Q: What does r²SCAN give for Zr3Fe5Co3Al intermetallic (space group R3m, #160)?
A: The local magnetic moment on Co is 1.51 μ_B and the local magnetic moment on Al is -0.10 μ_B.

Task: estimate the r2SCAN+rVV10 result for La5NSe4 (space group I4/mmm).
Answer: Se 4p electron count per atom (filled states) 4.4 and DOS-weighted average of E − E_F over occupied Se 4p states -4.26 eV

Q: What does r²SCAN give for CaPbLa2O6 (calcium lead lanthanum oxide) (space group R3, #146)?
A: The NN Pb–O separation is 2.16 angstrom, the NN Ca–O separation is 2.28 angstrom and the NN La–O separation is 2.36 angstrom.

Task: estimate the r2SCAN+U result for Rb4La3CeO8 (rubidium lanthanum cerium oxide) (space group R-3m, #166).
Answer: net magnetization 0.1 μB/atom

Q: What does r2SCAN+rVV10 give for Rb2K2HgAs2 (rubidium potassium mercury arsenide) (space group R-3m, #166)?
A: The splitting of the top two valence bands is 0.20 eV.

Q: What does r²SCAN give for copper(II) sulfide (space group F-43m, #216)?
A: The imaginary dielectric function ε_2 (interband only) at 0.5 eV is 26, the imaginary dielectric function ε_2 (interband only) at 0.75 eV is 9.6, the imaginary dielectric function ε_2 (interband only) at 1 eV is 3.5, the imaginary dielectric function ε_2 (interband only) at 1.25 eV is 1.9, the imaginary dielectric function ε_2 (interband only) at 1.5 eV is 0.99 and the imaginary dielectric function ε_2 (interband only) at 2 eV is 0.54.

Task: estimate the r²SCAN result for Fe2Pd6Ga intermetallic (space group Fmmm, #69) (remark: metallic, and in good metals electrons carry most of the heat).
Answer: ratio of bulk modulus to shear modulus 3.97, speed of sound (longitudinal) 4.66 km s⁻¹, v_t 2.02 km s⁻¹, mean sound speed 2.28 km s⁻¹, T_D 279 K and minimum lattice thermal conductivity κ_min 0.82 W/m-K

Task: estimate the r2SCAN+rVV10 result for lead sulfide (space group P2_1/m, #11).
Answer: modulus of rigidity 11.0 GPa, elastic modulus 28.9 GPa, Poisson ratio 0.32, ρ_calc 6.82 g/cc, B 25.9 GPa and universal anisotropy factor A_U 4.7
Experimentally, PbS (Fm-3m) has a Young's modulus of 70.2 GPa (300 K, from measured sound speeds, ultrasonic pulse-echo), a Poisson's ratio of 0.28 (300 K, ultrasonic pulse-echo) and a bulk modulus of 52.9 GPa. Experimentally, PbS (cubic, Fm-3m) has a density of 7.6 g/cm³ (298 K). Experimentally, PbS (galena, Fm-3m) has a shear modulus of 32.6 GPa (293 K).

Task: estimate the r²SCAN result for Sc3RhIn3Ge2 (scandium rhodium indium germanide) (space group P-62m, #189).
Answer: ρλ product along the least favorable axis 32.4 ×10⁻¹⁶ Ω m²

Q: What does r²SCAN give for cubic Laves phase HfZn2?
A: The Hf-projected spin moment magnitude from a calculation with spin-orbit coupling is 0.61 μ_B and the total spin magnetic moment with spin-orbit coupling is 1.04 μB per formula unit.

Q: What does r2SCAN+rVV10 give for BaTe (space group P63/mmc)?
A: The zz component of the Ba electric-field-gradient tensor in its principal axis system is -5.46 ×10²¹ V/m², the barium electric field gradient (EFG) asymmetry parameter is 0.00, the modulus of the barium nuclear quadrupole coupling e²Qq/h is 31.2 MHz, the highest zero-field quadrupole resonance frequency of the Ba nuclei is 15.6 MHz, the zz component of the Te electric-field-gradient tensor in its principal axis system is -2.10 ×10²¹ V/m² and the tellurium electric field gradient (EFG) asymmetry parameter is 0.00.

Task: estimate the r²SCAN result for K5RhO4 (potassium rhodium oxide) (space group Pmmn, #59).
Answer: net magnetization 0.0 μB/atom

Task: estimate the r²SCAN result for Na3NbF8 (space group C2/c).
Answer: out-of-plane hole effective mass (⊥ ab) 12 m_e, hole effective mass along [100] 36 m_e and effective mass of holes in the b direction 50 m_e

Task: estimate the HSE result for C3H16Cd2N2O14S3 (space group P-1, #2).
Answer: calculated band gap 6.2 eV

Q: What does r²SCAN give for MgIr intermetallic (space group Pm-3m, #221)?
A: The absorption cross section per unit volume of a small sphere in water from 400 to 700 nm is 28 μm²/μm³ and the absorption cross section per unit volume of a small sphere in water from 700 to 1350 nm is 2.3 μm²/μm³.

Q: What does r²SCAN give for Sc3In2 intermetallic (space group R-3m, #166)?
A: The E_f is -0.5 eV atom⁻¹.

Task: estimate the r²SCAN result for TaNi2Au intermetallic (space group I-4m2, #119).
Answer: E_f -0.2 eV atom⁻¹

Q: What does r²SCAN give for CoAu6Zn12 intermetallic (space group R-3m, #166)?
A: The 3d-projected local density of states at the Fermi level per eV per cobalt atom is 0.86, the 5d-projected local density of states at the Fermi level per eV per gold atom is 0.046 and the 3d-projected local density of states at the Fermi level per eV per zinc atom is 0.004.

Task: estimate the r²SCAN result for Mn2Co2Ni2InGa (space group P-4m2).
Answer: plasma frequency 5.26 eV, rms electron group velocity at E_F 6.89 ×10⁵ m/s, ρλ 13.3 ×10⁻¹⁶ Ω m², minimum plasma frequency 5.25 eV, ω_p,max 5.27 eV and resistivity × MFP along the best axis 13.1 ×10⁻¹⁶ Ω m²

Q: What does r²SCAN give for goosecreekite (CaAl2Si6O16·5H2O)?
A: The modulus of rigidity is 32.0 GPa, the elastic modulus is 79.9 GPa, the Poisson ratio is 0.25, the ρ_calc is 2.22 g/cc, the B is 49.5 GPa and the universal anisotropy factor A_U is 0.60.
In the lab, it shows a density of 2.21 g/cm³ (goosecreekite).

Q: What does r²SCAN give for CoV4S8 (cobalt vanadium sulfide) (space group P6_3/mmc, #194)?
A: The E_f is -1.0 eV atom⁻¹.

Q: What does r²SCAN give for Sr2Ag4Zn5 (space group Fmmm)?
A: The atomic volume is 21 Å³/atom.

Task: estimate the r2SCAN+rVV10 result for C8H4CuN4NiS4 (space group P42/mmc).
Answer: wavelength of the dip in reflectivity 590 nm and reflectivity at the dip wavelength 8 %

Q: What does r²SCAN give for Ta4Nb5Rh2 intermetallic (space group C2/m, #12)?
A: The hyperbolic bandwidth is 0.00 eV and the interband ε_2 averaged over 800–2500 nm is 70.

Q: What does HSE give for KBiNiBr6 (potassium bismuth nickel bromide) (space group P312, #149)?
A: The calculated band gap is 3.5 eV.

Task: estimate the r²SCAN result for CaPtAg intermetallic (space group Cmcm, #63).
Answer: 3d-projected local density of states at the Fermi level per eV per calcium atom 0.22, 5d-projected local density of states at the Fermi level per eV per platinum atom 0.15 and 4d-projected local density of states at the Fermi level per eV per silver atom 0.048

Task: estimate the r²SCAN result for La6Cu2C (lanthanum copper carbide) (space group P2_1/c, #14).
Answer: E_f -0.1 eV atom⁻¹

Q: What does r²SCAN give for Sc3MnPt4 intermetallic (space group P4/mmm, #123)?
A: The net magnetization is 0.0 μB/atom.

Q: What does r²SCAN give for AcZn2PN4 (space group I-42m, #121)?
A: The NN P–N separation is 1.66 angstrom, the NN Zn–N separation is 2.11 angstrom and the NN Ac–N separation is 2.58 angstrom.

Q: What does r²SCAN give for La3AuGe (lanthanum gold germanide) (space group P-1, #2)?
A: The ρλ product along the least favorable axis is 42.0 ×10⁻¹⁶ Ω m² and the spin polarization of the current is 8 %.

Task: estimate the r²SCAN result for Cr3CoAs4 (chromium cobalt arsenide) (space group P2/m, #10).
Answer: elastic tensor component C46 -0.8 GPa

Q: What does r²SCAN give for Cu2AgZn2Al2 intermetallic (space group C2/m, #12)?
A: The unscreened plasma energy of the conduction electrons is 7.55 eV, the smallest principal Drude plasma energy ħω_p is 6.49 eV, the first (lowest) plasmon energy is 14.47 eV, the Q_LSP (−ε′/ε″) at 633 nm is 1.0, the solar absorptance α_s (opaque) is 23 % and the light transmittance τ_v of a 10 nm layer is 20 %.